BaLa4Ir2Sn (I4/mcm)
functional: PBE
enthalpy of formation: -0.58 eV per atom

TlAg(CN)2 (P4/mmm)
functional: r²SCAN
enthalpy of formation: 0.34 eV per atom

K$_{2}$Co(CO$_{3}$)$_{2}$ (C2/m, no. 12)
functional: PBEsol
calculated E$_{g}$^dir: 0.33 eV

scheelite-type sodium pertechnetate
functional: r²SCAN
atomic volume: 13.7 Å^3/atom

HgBeCrF$_{4}$ (P4/n, no. 85)
functional: r²SCAN
enthalpy of formation: -2.63 eV per atom

Mg4OF6 (P63mc)
functional: r2SCAN+rVV10
net spin moment: 0.00 μ_B/atom

EuPtBi (P6$_{3}$mc, no. 186)
functional: r²SCAN
net spin moment: 0.00 μ_B/atom

CsPd$_{3}$Tl$_{3}$Pb$_{2}$ (P$\bar{3}$m1, no. 164)
functional: r²SCAN
enthalpy of formation: -0.23 eV per atom

LiVO3 (C2/c)
functional: r2SCAN+rVV10
mass per unit volume: 3.55 g/cc
cohesion energy: 5.52 eV per atom
experiment: density = 3.005 g/cm³ (single crystal, Archimedes)

BeAl$_{2}$TiO$_{6}$ (P2$_{1}$, no. 4)
functional: HSE06
calculated E$_{g}$^dir: 4.84 eV

NpRu$_{2}$Zn (R$\bar{3}$m, no. 166)
functional: PBE
net spin moment: 0.64 μ_B/atom

Cs7Mn2F11 (Cmmm)
functional: r2SCAN+U
E$_{compound}$ − E$_{competing}$ phases: 51 meV atom⁻¹

Nd2O2Te (P-3m1)
functional: PBE
remark: 4f moments left out
net spin moment: 0.00 μ_B/atom

Tl2TaWO6 (Imma)
functional: r2SCAN+U
atomic volume: 14.9 Å^3/atom

NaCoGeO4 (P21/m)
functional: r²SCAN
mass per unit volume: 4.69 g/cc
E$_{compound}$ − E$_{competing}$ phases: -34 meV atom⁻¹
cohesion energy: 4.75 eV per atom

Cr$_{2}$ThO$_{6}$ (C2/m, no. 12)
functional: r²SCAN
mass per unit volume: 6.67 g/cc
E$_{compound}$ − E$_{competing}$ phases: 75 meV atom⁻¹
cohesion energy: 6.11 eV per atom

Ca$_{5}$Rh$_{9}$Si$_{4}$ (R$\bar{3}$m, no. 166)
functional: r²SCAN
atomic volume: 16.8 Å^3/atom

BaPbTi$_{2}$O$_{6}$ (I4mm, no. 107)
functional: HSE06
calculated E$_{g}$^dir: 3.65 eV

Fe3TaO6 (P1), start: HSE06
functional: G0W0 from HSE06
G₀W₀(HSE06) fundamental gap: 1.61 eV
minimum spin-conserving direct band gap (HSE06+G0W0): 1.77 eV
CBM exchange splitting (G0W0, HSE06 starting point): 1.73 eV
energy separation between spin-up and spin-down valence band maxima from one-shot GW on HSE06: 0.18 eV

Be$_{3}$ZrN$_{3}$ (P$\bar{6}$m2, no. 187)
functional: r²SCAN
calculated bandgap energy: 0.64 eV

FrTlI2Br2 (C2/c)
functional: HSE06
calculated bandgap energy: 2.21 eV

CrVCl$_{6}$ (R$\bar{3}$, no. 148)
functional: PBE
net spin moment: 0.62 μ_B/atom

Mg$_{2}$Cr$_{3}$MoO$_{8}$ (R$\bar{3}$m, no. 166)
functional: r²SCAN
net spin moment: 0.43 μ_B/atom

TlRhF$_{6}$ (R$\bar{3}$, no. 148)
functional: HSE06
calculated E$_{g}$^dir: 2.94 eV

Cs$_{2}$As$_{3}$ (Fmmm, no. 69)
functional: r2SCAN+rVV10
mass per unit volume: 4.19 g/cc
E$_{compound}$ − E$_{competing}$ phases: -33 meV atom⁻¹
cohesion energy: 2.74 eV per atom

zircon-type samarium vanadate
functional: PBE
shear elastic modulus: 44 GPa
elastic modulus (E): 118 GPa

nitinol austenite
functional: r²SCAN
net spin moment: 0.00 μ_B/atom

perovskite InCrO$_{3}$
functional: a study of an altermagnet's splitting in HSE06 (with r2SCAN+U's k-mesh correction)
remark: from a coarse k-mesh
HSE06-calculated average altermagnetic (AM) splitting of opposite-spin bands: 0.019 eV

TbRhZn (Pnma, no. 62)
functional: PBE
enthalpy of formation: -0.71 eV per atom

MnPd$_{2}$Be (P4/mmm, no. 123)
functional: r²SCAN
enthalpy of formation: -0.57 eV per atom

AgMgF5 (Imma)
functional: r²SCAN
mass per unit volume: 3.42 g/cc
E$_{compound}$ − E$_{competing}$ phases: 50 meV atom⁻¹
cohesion energy: 3.54 eV per atom

lithium hexafluoroplumbate (P$\bar{3}$1m, no. 162), ion: Li, by: vacancy, directions: 1
functional: r2SCAN+rVV10 (on a learned potential's structures, which DFT didn't relax again where its forces were small, with any size correction from that potential's own relaxations)
lithium vacancy migration energy: 0.50 eV